First-principles data

Q: What does r2SCAN+rVV10 give for tetragonal Bi3InTe4 (space group I4/mmm)?
A: The interband contribution to ε2 at 0.5 eV is 62, the interband contribution to ε2 at 0.75 eV is 63, the interband contribution to ε2 at 1 eV is 64, the interband contribution to ε2 at 1.25 eV is 33, the interband contribution to ε2 at 1.5 eV is 19 and the interband contribution to ε2 at 2 eV is 19.

Task: estimate the r2SCAN+U result for La2FeCrO6 (space group P21/c).
Answer: electron effective mass me* at 3° from the (001) normal 2.8 m_e, electron effective mass along the b axis 4.8 m_e and electron effective mass at 3° from the a axis 5.2 m_e